Calculated properties

* Cs24Pr8InSb15O48 (space group P3m1, No. 156): r2SCAN (remark: 4f moments left out) magnetic moment 0.00 Bohr magnetons per atom
* ScPd4Au4 (space group I4/mmm, No. 139): r2SCAN magnetic moment 0.00 Bohr magnetons per atom
* KLuZnSe3 (space group Cmcm, No. 63): HSE06 magnetic moment 0.00 Bohr magnetons per atom
* GdO(NO2) (space group Aem2): r²SCAN+rVV10 magnetic moment 0.00 Bohr magnetons per atom